{"formula": "Ir2ZnAl", "case": "(110)-oriented film, about 13 Å thick, with Cu for the outermost Ir", "xc": "hybrid DFT (HSE06)", "remark": "doubtful", "DOS near E_F (about ±0.2 eV) [states/eV per atom]": 0.259}
{"formula": "PtNiS4", "sg": "P2/m", "xc": "rMS-RPBEl", "DOS near E_F (about ±0.2 eV) [states/eV per atom]": 0.251}
{"formula": "ordered Hf1.5Ti0.5Pd", "sg": "P4mm", "xc": "SG4", "DOS near E_F (about ±0.2 eV) [states/eV per atom]": 0.650}
{"formula": "UAs", "sg": "Pm-3m", "case": "(110) surface, 7.3 Å film", "xc": "DFT (r2SCAN)", "DOS near E_F (about ±0.2 eV) [states/eV per atom]": 0.845, "spin polarisation in the vicinity of the Fermi level [%]": 83.97, "highest spin magnetic moment among all atomic sites [μ_B]": 2.876}
{"formula": "TiIr2RhAl4", "sg": "R-3m", "xc": "BEEF-vdW", "remark": "not the ground state", "DOS near E_F (about ±0.2 eV) [states/eV per atom]": 0.634, "spin polarisation in the vicinity of the Fermi level [%]": 52.61, "highest spin magnetic moment among all atomic sites [μ_B]": 0.969}
{"formula": "Hf2Ni2Au (100) surface", "sg": "P4/mbm", "case": "6.9 Å film", "xc": "DFT (r2SCAN)", "DOS near E_F (about ±0.2 eV) [states/eV per atom]": 0.633}
{"formula": "vanadium monoboride (001) surface", "sg": "Pnma", "case": "4.3 Å film", "xc": "hybrid DFT (HSE06)", "DOS near E_F (about ±0.2 eV) [states/eV per atom]": 0.294}
{"formula": "MoPt2SiGe2 (110) surface", "sg": "Pmc21", "case": "9.9 Å film", "xc": "hybrid DFT (HSE06)", "DOS near E_F (about ±0.2 eV) [states/eV per atom]": 0.292}
{"formula": "MoCu5 (110) surface", "sg": "P4/mmm", "case": "9.0 Å film", "xc": "r²SCAN+D3(BJ)", "remark": "doubtful", "DOS near E_F (about ±0.2 eV) [states/eV per atom]": 0.466}
{"formula": "TiPd2Zn3 (110) surface", "sg": "P4mm", "case": "9.0 Å film", "xc": "DFT (PBEsol)", "remark": "doubtful", "DOS near E_F (about ±0.2 eV) [states/eV per atom]": 0.643}
{"formula": "fluorite-type PtAl2", "sg": "Fm-3m", "case": "(311) surface, 3.6 Å film", "xc": "hybrid DFT (HSE06)", "DOS near E_F (about ±0.2 eV) [states/eV per atom]": 0.590}
{"formula": "Ti2Co2Pd (101) surface", "sg": "P4/mbm", "case": "9.3 Å film", "xc": "rev-vdW-DF2", "DOS near E_F (about ±0.2 eV) [states/eV per atom]": 0.941}